First-principles data

Formula	Symmetry	Functional	Result
Zn5Ga16Sn3SbAs23	P1, triclinic	r2SCAN	formation energy per atom -0.36 eV atom⁻¹
Lu2Zr11C12	P-3, trigonal	r2SCAN	modulus of rigidity (G) 151 GPa; Young modulus 360 GPa
Sc5Zr11HgB30Bi	P3m1, trigonal	r2SCAN	formation energy per atom -0.97 eV atom⁻¹
CaYAlO4	Aem2, orthorhombic	r2SCAN	modulus of rigidity (G) 104 GPa; Young modulus 259 GPa
(10-2)-oriented TiGe2F8 surface	Pc, monoclinic	r2SCAN+rVV10	E_surf 0.16 J/m²
HfTiNb2C4	I-4m2, tetragonal	r2SCAN	formation energy per atom -0.84 eV atom⁻¹
MgZnO2	Pna2_1, orthorhombic	r2SCAN	density 4.28 g cm⁻³; E_compound − E_competing phases 52 meV atom⁻¹; cohesive energy 4.46 eV atom⁻¹
Rh3Cd2P	P4132	r2SCAN	density 10.10 g cm⁻³; E_compound − E_competing phases 18 meV atom⁻¹; cohesive energy 4.13 eV atom⁻¹; DOS at E_F 0.17 per eV per atom